Computed values

Fe4Co (110) [No. 139] | r2SCAN meta-GGA (remark: on (110), with the saddle 0.35 eV below the gas) | ΔE‡_diss from H2(g) (r²SCAN): 0 eV
W2TeS3 [Imm2], (010) surface | the study of a molecule's splitting in DFT (r2SCAN, on a path from the gas that only a learned potential relaxed) (remark: on (010)) | ΔE‡_diss from H2(g) (r²SCAN): 0 eV
rock-salt hafnium mononitride (100) [No. 225] | r2SCAN meta-GGA (remark: on (100), next to Hf) | ΔE‡_diss from H2(g) (r²SCAN): 0.129 eV | r²SCAN barrier height ΔE‡ for dissociating adsorbed H2: 0.27 eV | r2SCAN saddle-point energy for H2 dissociation: 0.13 eV | adsorption energy ΔE_ads of H2 dissociated into neighboring fragments, calculated with r2SCAN: -0.82 eV
W3Fe3C [Fd-3m], (111) surface | r2SCAN meta-GGA (remark: on the W side of (111), with the saddle 0.44 eV below the gas) | ΔE‡_diss from H2(g) (r²SCAN): 0 eV
LaMnSi2 (150) [No. 63] | r2SCAN meta-GGA (remark: on (150), nearest to Mn) | ΔE‡_diss from H2(g) (r²SCAN): 0.213 eV | adsorption energy ΔE_ads of H2 dissociated into neighboring fragments, calculated with r2SCAN: 0.09 eV | r2SCAN saddle-point energy for H2 dissociation: 0.21 eV
Fe3Ir5 (221) [No. 65] | the study of a molecule's splitting in DFT (r2SCAN, on a path from the gas that only a learned potential relaxed) (remark: on (221)) | ΔE‡_diss from H2(g) (r²SCAN): 0 eV
zinc-blende GaAs [F-43m], (110) surface | r2SCAN meta-GGA (remark: on (110), next to As and Ga) | ΔE‡_diss from H2(g) (r²SCAN): 0.905 eV | adsorption energy ΔE_ads of H2 dissociated into neighboring fragments, calculated with r2SCAN: -0.10 eV | r2SCAN saddle-point energy for H2 dissociation: 0.90 eV
inverse perovskite Ti3InN (100) | r2SCAN meta-GGA (remark: on the Ti2N side of (100), with the saddle 0.11 eV below the gas) | ΔE‡_diss from H2(g) (r²SCAN): 0 eV
Al2SbAs (102) [No. 122] | r2SCAN meta-GGA (remark: on (102), next to Al and Sb) | ΔE‡_diss from H2(g) (r²SCAN): 0.717 eV | adsorption energy ΔE_ads of H2 dissociated into neighboring fragments, calculated with r2SCAN: 0.05 eV | r2SCAN saddle-point energy for H2 dissociation: 0.72 eV
Hf8C3N2 (221) [No. 12] | r2SCAN meta-GGA (remark: on (221), with the saddle 0.12 eV below the gas) | ΔE‡_diss from H2(g) (r²SCAN): 0 eV
TmMgIn [P-62m], (11-21) surface | the study of a molecule's splitting in DFT (r2SCAN, on a path from the gas that only a learned potential relaxed) (remark: on the MgIn side of (11−21)) | ΔE‡_diss from H2(g) (r²SCAN): 0 eV
Zr3B4 [Immm], (001) surface | r2SCAN meta-GGA (remark: on (001), nearest to Zr) | ΔE‡_diss from H2(g) (r²SCAN): 0.03 eV
TiGa4C4 (0001) [No. 164] | r2SCAN meta-GGA (remark: on the second side of (0001), next to C and Ga) | ΔE‡_diss from H2(g) (r²SCAN): 1.21 eV | adsorption energy ΔE_ads of H2 dissociated into neighboring fragments, calculated with r2SCAN: 0.25 eV | r2SCAN saddle-point energy for H2 dissociation: 1.21 eV
AlB2-type magnesium diboride (0001) [No. 191] | r2SCAN meta-GGA (remark: on (0001), next to B and Mg) | ΔE‡_diss from H2(g) (r²SCAN): 0.424 eV | adsorption energy ΔE_ads of H2 dissociated into neighboring fragments, calculated with r2SCAN: -1.34 eV | r2SCAN saddle-point energy for H2 dissociation: 0.42 eV
Pd2AuH2 (001) [No. 139] | r2SCAN meta-GGA (remark: on (001), nearest to Pd) | ΔE‡_diss from H2(g) (r²SCAN): 0.09 eV | adsorption energy ΔE_ads of H2 dissociated into neighboring fragments, calculated with r2SCAN: -0.25 eV
Zn2TeS [Cm], (010) surface | r2SCAN meta-GGA (remark: on (010), next to S and Zn) | ΔE‡_diss from H2(g) (r²SCAN): 1.164 eV | adsorption energy ΔE_ads of H2 dissociated into neighboring fragments, calculated with r2SCAN: 1.03 eV | r2SCAN saddle-point energy for H2 dissociation: 1.16 eV
monoclinic copper germanium sulfide (010) | r2SCAN meta-GGA (remark: on (010), next to Ge and S) | ΔE‡_diss from H2(g) (r²SCAN): 0.938 eV | adsorption energy ΔE_ads of H2 dissociated into neighboring fragments, calculated with r2SCAN: -0.34 eV | r2SCAN saddle-point energy for H2 dissociation: 0.94 eV
ZnInGeAs3 (110) [No. 122] | r2SCAN meta-GGA (remark: on (110), next to As and Ge) | ΔE‡_diss from H2(g) (r²SCAN): 0.545 eV | r²SCAN barrier height ΔE‡ for dissociating adsorbed H2: 0.60 eV | r2SCAN saddle-point energy for H2 dissociation: 0.55 eV | adsorption energy ΔE_ads of H2 dissociated into neighboring fragments, calculated with r2SCAN: -0.21 eV
LaY2Pt9 [R-3m], (0001) surface | r2SCAN meta-GGA (remark: on the Pt side of (0001), nearest to Pt) | ΔE‡_diss from H2(g) (r²SCAN): 0.009 eV
strontium digallide (0001) [No. 191] | r2SCAN meta-GGA (remark: on the Sr side of (0001), nearest to Sr) | ΔE‡_diss from H2(g) (r²SCAN): 0.094 eV
YRh3C [Pm-3m], (111) surface | r2SCAN meta-GGA (remark: on (111), nearest to Rh) | ΔE‡_diss from H2(g) (r²SCAN): 0.02 eV
Mg6Cu16Si7 (111) [No. 225] | r2SCAN meta-GGA (remark: on the MgCu side of (111), next to Cu) | ΔE‡_diss from H2(g) (r²SCAN): 0.418 eV | adsorption energy ΔE_ads of H2 dissociated into neighboring fragments, calculated with r2SCAN: -0.61 eV | r2SCAN saddle-point energy for H2 dissociation: 0.42 eV
Nd2AlGe2As4 (001) [No. 12] | r2SCAN meta-GGA (remark: on (001), nearest to As) | ΔE‡_diss from H2(g) (r²SCAN): 1.281 eV | r2SCAN saddle-point energy for H2 dissociation: 1.28 eV
Dy5S4 [R-3m], (10-110) surface | r2SCAN meta-GGA (remark: on (1 0 −1 10), with the saddle 0.11 eV below the gas) | ΔE‡_diss from H2(g) (r²SCAN): 0 eV
YNiGe2 [Cmcm], (010) surface | r2SCAN meta-GGA (remark: on (010), next to Ge and Y) | ΔE‡_diss from H2(g) (r²SCAN): 0.35 eV | r²SCAN barrier height ΔE‡ for dissociating adsorbed H2: 0.50 eV | r2SCAN saddle-point energy for H2 dissociation: 0.35 eV | adsorption energy ΔE_ads of H2 dissociated into neighboring fragments, calculated with r2SCAN: -0.21 eV
GaAlSb2 (11-20) [No. 160] | r2SCAN meta-GGA (remark: on (11−20), next to Al and Sb) | ΔE‡_diss from H2(g) (r²SCAN): 0.926 eV | adsorption energy ΔE_ads of H2 dissociated into neighboring fragments, calculated with r2SCAN: -0.08 eV | r2SCAN saddle-point energy for H2 dissociation: 0.93 eV
C40 tantalum digermanide (11-21) | r2SCAN meta-GGA (remark: on (11−21), with the saddle 0.13 eV below the gas) | ΔE‡_diss from H2(g) (r²SCAN): 0 eV
Hf6CoGa2 (11-20) [No. 189] | r2SCAN meta-GGA (remark: on the first side of (11−20), with the saddle 0.37 eV below the gas) | ΔE‡_diss from H2(g) (r²SCAN): 0 eV
Sr3Cu3Zn [Cmcm], (010) surface | r2SCAN meta-GGA (remark: on (010), next to Cu and Sr) | ΔE‡_diss from H2(g) (r²SCAN): 0.083 eV | adsorption energy ΔE_ads of H2 dissociated into neighboring fragments, calculated with r2SCAN: -1.12 eV | r2SCAN saddle-point energy for H2 dissociation: 0.08 eV
Cu2HgSnTe3S (001) [No. 8] | r2SCAN meta-GGA (remark: on the first side of (001), next to Cu and S) | ΔE‡_diss from H2(g) (r²SCAN): 1.483 eV | adsorption energy ΔE_ads of H2 dissociated into neighboring fragments, calculated with r2SCAN: 1.26 eV | r2SCAN saddle-point energy for H2 dissociation: 1.48 eV
Sc3SbTe2 (001) [No. 71] | r2SCAN meta-GGA (remark: on (001), with the saddle 0.22 eV below the gas) | ΔE‡_diss from H2(g) (r²SCAN): 0 eV
MgAg3Al (110) [No. 123] | r2SCAN meta-GGA (remark: on (110), next to Ag and Mg) | ΔE‡_diss from H2(g) (r²SCAN): 0.812 eV | r2SCAN saddle-point energy for H2 dissociation: 0.81 eV